DFT results

Calculations on a Zn atom (neighbours O at 1.89, 1.92, 2.04 and 2.06 Å; nearest metal Zn at 2.51 Å; 1.93 Å from the defect) at an O vacancy (charge +2; the missing O was bonded to 1 Ga and 2 Zn; nearest metals Zn at 1.9 Å, Ga at 2.2 Å, Zn at 2.6 Å, Ga at 3.2 Å and Ga at 3.9 Å) in amorphous Ga-Zn oxide (Ga:Zn = 1:2) with r²SCAN (remark: not checked against measurements; a learned potential made the glass; includes a lasting rearrangement of the glass; without the cell's charged background, about 0.2 eV higher per unit of positive charge; with the core hole its sign may differ) yield an initial-state Zn 1s binding-energy shift (relative to its element's mean in the defect-free film) of 0.61 eV and an initial-state Zn 1s binding-energy shift (relative to the same atom without the defect) of 0.69 eV.